Computed values

[DFT-PBEsol] TiCo (space group Pm-3m), -1% biaxial strain in the (110) plane: volume = 12.6 Å³ per atom
[r2SCAN-L] Cu7Cd (space group Fm-3m, No. 225): volume = 12.8 Å³ per atom
[MACE-MPA-0 (machine-learned potential)] Fe4C2AsSe (space group P-6m2, No. 187): volume = 11.2 Å³ per atom
[DFT-r2SCAN] SnPb4S5 (space group R-3m, No. 166): volume = 26.2 Å³ per atom
[DFT-PBEsol] Bi2OS2 (space group P2_1/c, No. 14): volume = 21.1 Å³ per atom
[EAM (force field)] Ti2Ag5 (space group I4/mmm, No. 139), -1.5% strain applied along the [100] axis: volume = 17.4 Å³ per atom
[r2SCAN+D3(BJ)] Zr2IClBr4 (space group Cm, No. 8), Cm site ordering, fraction of unlike pairs = 67%: volume = 32.2 Å³ per atom
[DFT-r2SCAN] Li4MgP2 (space group R-3m): volume = 18.9 Å³ per atom